Calculated properties

HSE06 + SOC gives conduction electrons in Fe2SiTi [Fm-3m, no. 225] a Seebeck coefficient at 900 K and a carrier concentration of 1e+18 cm⁻³ of -865 μV K⁻¹, a Seebeck coefficient at 900 K and a carrier concentration of 1e+19 cm⁻³ of -667 μV K⁻¹, a Seebeck coefficient at 900 K and a carrier concentration of 1e+20 cm⁻³ of -470 μV K⁻¹ and a Seebeck coefficient at 900 K and a carrier concentration of 1e+21 cm⁻³ of -283 μV K⁻¹.